Q: What does MACE-MPA-0 (machine-learned potential) give for monoclinic KFeSSe (space group Cc) (remark: not the ground state)?
A: The atomic volume is 25.2 Å3/atom.